Within optB88-vdW//rev-vdW-DF2, the reaction Ru(CH2CHCHCH2)(PhEt)* → Ru(cyclo[C(CH2CH2)CHCHCHCHCH])(CH2CHCHCH2)* + H* on Ru(10-15) (PhEt: ethylbenzene) (remark: this method puts whole depositions too far uphill; a bond is so stretched that an adsorbate may be little more than its pieces) is found to have a reaction energy with each species adsorbed separately of -1.26 eV.

A Ga atom (bonded to 4 O; to 6 O without the defect; 2.07 Å from the defect) at an O vacancy (charge 0; the missing O was bonded to 2 In and 2 Ga; nearest metals In at 2.0 Å, In at 2.0 Å, Ga at 2.1 Å, Ga at 2.5 Å and Ga at 3.1 Å) in indium gallium oxide (amorphous, 1 In per 5 Ga) was studied in r2SCAN (remark: not checked against measurements; a learned potential made the glass; with the core hole its sign may differ), where its Ga 1s binding energy shift in the initial-state approximation, relative to the Ga mean in the pristine film equals 0.21 eV and its Ga 1s BE shift (initial state only, same atom, defective minus pristine) equals 0.43 eV.

Within r²SCAN+rVV10//rev-vdW-DF2, the surface dissociation step SiHCl3* + * → SiCl3* + H* on Co/Si-terminated CoSi(100) (remark: the same calculation in rev-vdW-DF2 missed its lab check; it probably has a faster way to split; an earlier saddle may be higher; the slab's lower magnetic state isn't used; further bonds break past the saddle; the top lies below the separated reactants or products) is found to have a transition-state level on the energy profile, with the gas-phase reactant as zero of -1.32 eV.

Within ωB97M-V//ωB97X-D3(BJ), the gas-phase dissociation ZnMe(iBu)⁺ → Zn(iBu) + CH3⁺ (remark: not checked against measurements) is found to have a fragmentation energy at 0 K of 4.52 eV.

interstitial H in amorphous Ga-Zn oxide (Ga:Zn = 1:2) (mean over sites) was studied in HSE06 + transition-state theory with r²SCAN prefactors (remark: a learned potential made the glass; not checked against measurements; in r2SCAN it would probably ionise first at some sites; a larger cell would probably lower r2SCAN's barrier at some sites), where its log10 rate constant (s⁻¹) at 100 °C for transfer of H from metal to oxygen forming OH, lowest-barrier path, charge state -1 equals -3.4, its log10 rate constant (s⁻¹) at 250 °C for transfer of H from metal to oxygen forming OH, lowest-barrier path, charge state -1 equals 1.3 and its log10 rate constant (s⁻¹) at 400 °C for transfer of H from metal to oxygen forming OH, lowest-barrier path, charge state -1 equals 4.0.

Within r²SCAN+rVV10, an unsupported ultrathin film of rutile-phase SnO2 (P42/mnm) consisting of 6 cation planes parallel to (101) (HF adsorbed on both faces, 3 per 27 Å² on each) (remark: not checked against measurements) is found to have an average nearest-neighbour bond length in cation plane 1 counted inwards from the surface (mean of upper and lower faces) of 2.035 Å, an average nearest-neighbour bond length in cation plane 2 counted inwards from the surface (mean of upper and lower faces) of 2.061 Å and an average nearest-neighbour bond length in cation plane 3 counted inwards from the surface (mean of upper and lower faces) of 2.060 Å.

Ce-doped SnO2 (P42/mnm, 2.08% of Sn sites substituted, 5.7×10²⁰ cm⁻³) (neutral dopants in a periodic supercell, undoped r2SCAN lattice parameters, without SOC) was studied in r2SCAN (remark: not checked against measurements), where its host-core-aligned shift of the valence band maximum (VBM) with doping equals -0.005 eV, its unfolded weight at the valence band edge Ev equals 99 %, its VBM weight on Ce equals 0.0 %, its conduction-band shift ΔEc relative to the undoped crystal, aligned at the host cores equals 0.124 eV, its Bloch spectral weight of the CB edge equals 94 % and its CBM weight on Ce equals 0.2 %.

Within transition-state theory on HSE06-D3(BJ)//r²SCAN+rVV10, tetrakis(dimethylamido)molybdenum adsorbed on a full inhibitor layer of acetic acid (bound by AcOH + OH* → C2H3O2* + H2O; 3.4 per nm²), less one molecule per cell, on amorphous SiO2 with 4.1×10¹⁴ OH/cm² (1.45 nm² slab cell, gas phase at 10 Pa) (remark: not checked against measurements; one patch of a glass that a learned potential made; the slab has a lower form; with estimated vibrations) is found to have a log10 θeq of the intact molecule at 250 °C, neglecting reactions of -14.1.

Ge1 Sb1 Ti1 [P4/nmm] (r2SCAN-relaxed structure) was studied in HSE06 + Boltzmann transport with a constant mean free path (remark: the same calculation in r2SCAN missed its lab check; so anisotropic that a polycrystal's value can lie far from the mean), where its single-band carrier concentration at 295 K from the absolute value of the mean RH equals 1.82 ×10²² cm⁻³ and its μH(295 K) per nm of mean free path equals 2.04 cm²/Vs.

Within r2SCAN, an O atom (bonded to 2 In, 1 Ga and 1 Zn; 3.82 Å from the defect) at interstitial H (charge -1; as a hydroxyl; nearest metals Zn at 2.6 Å, In at 2.7 Å, In at 2.7 Å, Zn at 2.9 Å and In at 2.9 Å) in amorphous indium gallium zinc oxide with an atomic ratio of In:Ga:Zn = 2:1:2 (remark: not checked against measurements; a learned potential made the glass; it may ionize in a larger cell; metals trap two of the electrons, and in HSE06 such forms are almost never as stable as charge +1; without the cell's charged background, about 0.2 eV higher per unit of positive charge; with the core hole its sign may differ) is found to have an O 1s binding energy shift in the initial-state approximation, relative to the O mean in the pristine film of -0.03 eV and an O 1s BE shift (initial state only, same atom, defective minus pristine) of 0.02 eV.

A Cl atom (in Cl3W; bonded to W, and to 2 W of the surface) of reacted WCl5 (split into Cl3W (on W) and 2 × Cl (on W)) on clean W(110) surface (θ = 0.88 nm⁻²) was studied in RPBE ΔSCF on r²SCAN+rVV10 geometries (remark: its lab check passed, but had no case like this; other products may be lower), where its EB(Cl 2p3/2) (EF = 0, calibrated to one experimental line) equals 199.55 eV.

The reaction Zr-O + NH3 → Zr-NH2 + H-O of one molecule with one Zr-O bond in amorphous phase of ZrO2 (at one 2.18 Å bond picked for a low product, with the attacked Zr bonded to 6 O, and the leaving O to 4 Zr at angles of 100°, 103° and 106° to the bond) was studied in r²SCAN+rVV10 (remark: a learned potential made the glass), where its calculated supercell bandgap at the Γ point prior to insertion of the molecule equals 4.16 eV and its calculated supercell band gap at Γ with the unreacted molecule nearby equals 4.04 eV.

Within rev-vdW-DF2, Ti(CH3CH(CH3)O)(CH3C(CH3)O) adsorbed on Al-terminated γ-TiAl(110) (remark: this method missed its lab check) is found to have a formation energy relative to Ti(s), CH4(g), H2O(g) and H2(g) of 1.20 eV.

the gas-phase reaction SiBr2(CH3)2 → SiBr(CH2)(CH3) + HBr was studied in rev-vdW-DF2//PBE0-D3(BJ) (remark: not checked against measurements), where its reaction enthalpy at 298 K equals 303.6 kJ mol⁻¹.

the gas-phase dissociative ionization e⁻ + SeBr → Se⁺ + Br + 2 e⁻ was studied in r²SCAN-D4//ωB97X-D3(BJ) (remark: not checked against measurements), where its 0 K thermochemical limit for the reaction equals 12.28 eV.

single Ti atom adsorbed on the fcc Al(111) surface in each periodic cell (slab cell with in-plane area A = 111 Å^2) was studied in r2SCAN (remark: not checked against measurements), where its k∥-conserving fraction of electron reflection equals 0.62 and its probability of electron reflection into another band equals 0.05.